organosilicate glass (SiCOH) with two methyl groups to three Si (modelled as Si27C18O45H54), reaction Si-O + NH3 → Si-NH2 + H-O of one molecule with one Si-O bond, at one 1.63 Å bond picked for a low product, with the attacked Si bonded to 3 O and 1 C, and the leaving O to 2 Si at an angle of 138° to the bond, in the product; r2SCAN+rVV10 (remark: the glass is a bond-switching model); Si···O separation of the attacked centre and the leaving atom 3.53 Å; d(Si–N) between the attacked atom and the N from the molecule 1.73 Å; distance between the attacking molecule's nitrogen and the transferring hydrogen 1.79 Å; distance d(O–H) between the leaving and transferred atoms 0.99 Å
amorphous SiO2, reaction Si-O + H2O → Si-OH + H-O of one molecule with one Si-O bond, at one 1.62 Å bond picked as typical, with the attacked Si bonded to 4 O, and the leaving O to 2 Si at an angle of 128° to the bond, in the product; r2SCAN+rVV10 (remark: a learned potential made the glass); Si···O separation of the attacked centre and the leaving atom 2.68 Å; d(Si–O) between the attacked atom and the O from the molecule 1.62 Å; distance between the attacking molecule's oxygen and the transferring hydrogen 2.34 Å; distance d(O–H) between the leaving and transferred atoms 0.97 Å